Simulation summary

At the DFT-r2SCAN level, a tantalum substitutional on aluminum (TaAl) in AlWO4 (space group C2/m) (1/6 substitution) shows a ΔE_sub of 1.81 eV.
At the PET-OMat-S (machine-learned potential) level, an arsenic substitutional on sulfur (AsS) in Be2SSe (space group P-4m2) (1/16 substitution) shows a ΔE_sub of 2.52 eV.
At the DFT-r2SCAN level, a titanium substitutional on hafnium (Ti_Hf) in V2Nb3HfN6 (space group P3m1) (1/4 substitution) (remark: doubtful) shows a ΔE_sub of -0.48 eV.
At the BEEF-vdW level, Ga substituting for Zn in La3Pd4Zn4 (space group C2/m) (1 in 12) (remark: doubtful: it includes the strain energy of another functional's geometry) shows a ΔE_sub of -0.33 eV.
At the DFT-r2SCAN level, Fe substituting for B in cubic BAs (space group F-43m) (1 in 27) shows a ΔE_sub of 2.65 eV.
According to DFT-HSE06, Bi substituting for Cu in Pt7Cu (space group Fm-3m) (1 in 4) (remark: doubtful) has a ΔE_sub of 0.08 eV.
According to MACE-MPA-0 (machine-learned potential), a phosphorus substitutional on tellurium (PTe) (site 6 of 6) in ZnHg2Cd3Te6 (space group P1) (1/18 substitution) has a ΔE_sub of 0.89 eV.
According to MACE-MPA-0 (machine-learned potential), an arsenic substitutional on sulfur (AsS) in ZnCu2SiS2Te2 (space group C2) (1/8 substitution) has a ΔE_sub of 1.03 eV.
According to PET-MAD-S 1.6 (machine-learned potential), a titanium substitutional on niobium (TiNb) in CuRuNb (space group I4mm) (1/9 substitution) has a ΔE_sub of -0.55 eV.
At the DFT-r2SCAN level, a sodium substitutional on calcium (NaCa) (site 1 of 2) in Al3Ca2Si4 (space group P2_1) (1/8 substitution) shows a ΔE_sub of 1.07 eV.
At the MACE-MPA-0 (machine-learned potential) level, a tin substitutional on germanium (SnGe) in clinopyroxene MgGeO3 (1/8 substitution) shows a ΔE_sub of 1.15 eV.
At the WC level, a titanium substitutional on aluminum (TiAl) in sodalite-type Al6Ca4O13 (1/12 substitution) (remark: doubtful: it includes the strain energy of another functional's geometry) shows a ΔE_sub of 1.42 eV.
At the DFT-HSE06 level, a zirconium substitutional on tantalum (ZrTa) in TaLaCa2O6 (space group R-3) (1/7 substitution) shows a ΔE_sub of 2.38 eV.
According to DFT-HSE06, Mn substituting for Zr in beta-ZrSi (space group Cmcm) (1 in 12) has a ΔE_sub of 2.51 eV.
According to vdW-DF-cx, a gold substitutional on platinum (AuPt) in ZnPt2RhO6 (space group Cmmm) (1/6 substitution) (remark: doubtful: it includes the strain energy of another functional's geometry) has a ΔE_sub of 2.17 eV.
At the OFR2 level, a bismuth substitutional on tellurium (BiTe) in Hf3S5Te (space group P3m1) (1/4 substitution) (remark: doubtful: it includes the strain energy of another functional's geometry) shows a ΔE_sub of 1.33 eV.
At the DFT-HSE06 level, a niobium substitutional on vanadium (Nb_V) (site 3 of 3) in V10Si6C (space group P-31m) (1/20 substitution) shows a ΔE_sub of -0.22 eV.
At the DFT-r2SCAN level, Cu substituting for Mg in MgLa2PtO6 (space group P21/c) (1 in 4) shows a ΔE_sub of 5.04 eV.
According to DFT-PBEsol, a bismuth substitutional on niobium (BiNb) in β-Nb2C (space group P-31m) (1/18 substitution) has a ΔE_sub of 4.43 eV.
At the DFT-PBEsol level, a germanium substitutional on gallium (GeGa) (8-fold site) in Ga3Pt4YLa2 (space group C222) (1/9 substitution) shows a ΔE_sub of -0.17 eV.
At the DFT-r2SCAN level, Ti substituting for Ga in wurtzite GaP (space group P63mc) (1 in 18) shows a ΔE_sub of 0.44 eV.
According to DFT-HSE06, a cobalt substitutional on indium (CoIn) in thortveitite-type In2Ge2O7 (space group C2/m) (1/6 substitution) (remark: doubtful: the run may have ended in a false, metastable or unconverged electronic or spin state) has a ΔE_sub of 1.48 eV.
At the DFT-r2SCAN level, a gallium substitutional on cadmium (GaCd) (site 5 of 6) in Cd6SSe2Te3 (space group Cm) (1/18 substitution) (remark: doubtful) shows a ΔE_sub of 1.22 eV.
According to DFT-HSE06, a silver substitutional on magnesium (AgMg) in Zn2CdMg2Te5 (space group I-4m2) (1/10 substitution) (remark: doubtful: it includes the strain energy of another functional's geometry) has a ΔE_sub of 2.75 eV.